Computed values

wurtzite GaN, Ni(i) center
functional: r2SCAN
binding energy of one added Ni atom: -4.67 eV
volume that one added Ni atom takes up: 13.3 Å³
change of the cell's net moment with one Ni atom added: 0.00 μB

Al1 O6 Ta2 (No. 136), Ni(i) center
functional: r2SCAN
binding energy of one added Ni atom: -3.40 eV
volume that one added Ni atom takes up: 7.8 Å³
change of the cell's net moment with one Ni atom added: 4 μB

monoclinic SrAl2O4, Ni(i) center
functional: r2SCAN
binding energy of one added Ni atom: -3.02 eV
volume that one added Ni atom takes up: 7.3 Å³
change of the cell's net moment with one Ni atom added: 0.00 μB

Ba2 Ca1 O3 (No. 164), Ni(i) center
functional: r2SCAN
binding energy of one added Ni atom: -2.18 eV
volume that one added Ni atom takes up: 32.9 Å³
change of the cell's net moment with one Ni atom added: 0.00 μB

Hf1 N5 Zr5 (No. 12), Ni(i) center
functional: PBEsol
binding energy of one added Ni atom: -1.32 eV
volume that one added Ni atom takes up: 9.4 Å³
change of the cell's net moment with one Ni atom added: 0.00 μB

Ti2CN (R-3m), interstitial Ni
functional: r2SCAN
binding energy of one added Ni atom: -4.40 eV
volume that one added Ni atom takes up: 15.8 Å³
change of the cell's net moment with one Ni atom added: 0.00 μB

Ga4 Mg8 Sr1 (No. 139), Ni(i) center
functional: r2SCAN
remark: with the framework broken
binding energy of one added Ni atom: -0.18 eV

Cd5 Co2 Hf4 (No. 10), Ni(i) center
functional: r2SCAN
binding energy of one added Ni atom: -0.10 eV
volume that one added Ni atom takes up: 6.6 Å³
change of the cell's net moment with one Ni atom added: 0.00 μB